First-principles data

[DFT (PBEsol)] monoclinic AlInS2 in Cc, monoclinic: isotropically averaged refractive index n(λ → ∞) = 2.981
[DFT (PBEsol)] tetragonal Ga2CaSiN4 in I-42m, tetragonal: isotropically averaged refractive index n(λ → ∞) = 2.411, signed birefringence (n_ε − n_ω) = -0.041
[DFT (PBEsol)] cubic AlRhTiMg in F-43m, cubic: isotropically averaged refractive index n(λ → ∞) = 4.861, signed birefringence (n_ε − n_ω) = 0.000
[DFT (r2SCAN)] monoclinic LuYGe2O7 in C2, monoclinic: isotropically averaged refractive index n(λ → ∞) = 1.822
[DFT (PBEsol)] cubic PtHfBa2O6 in Fm-3m, cubic: isotropically averaged refractive index n(λ → ∞) = 2.421, signed birefringence (n_ε − n_ω) = 0.000
[DFT (PBEsol)] rhombohedral AlGa3Mg2O8 in R3m, rhombohedral: isotropically averaged refractive index n(λ → ∞) = 1.918, signed birefringence (n_ε − n_ω) = -0.050
[DFT (PBEsol)] LiAlS2 in P-4m2: isotropically averaged refractive index n(λ → ∞) = 2.098, signed birefringence (n_ε − n_ω) = -0.089
[DFT (PBEsol)] trigonal LuY3O6 in P3m1, trigonal: isotropically averaged refractive index n(λ → ∞) = 2.129, signed birefringence (n_ε − n_ω) = -0.040